First-principles data

LDA predicts that CoIn4Cu5 (P3m1, trigonal) (lattice parameters set to CoAg4Cu5 values) has a total magnetic moment per atom of 0.0 μ_B/atom.
AM05 gives MgTaVO6 (Cm, monoclinic) (remark: doubtful: it includes the strain energy of another functional's geometry) a formation enthalpy of -2.6 eV per atom.